Simulation summary

PBEsol+DMFT run on tetragonal Ni8P (100) surface (#139), thickness t = 10.9 Å finished: largest lasting moment of a d shell in the paramagnet = 0.635 μB, largest instantaneous moment of a d shell = 1.040 μB, mass enhancement of the quasiparticles = 2.045
HSE run on trigonal sodium hexachloromolybdate(III) (Na3MoCl6) (#163), neutral Na-site vacancy (site 1 of 2), 40 atoms per supercell, pure elements as reference (remark: doubtful: it includes the strain energy of another functional's geometry) finished: formation energy = 3.69 eV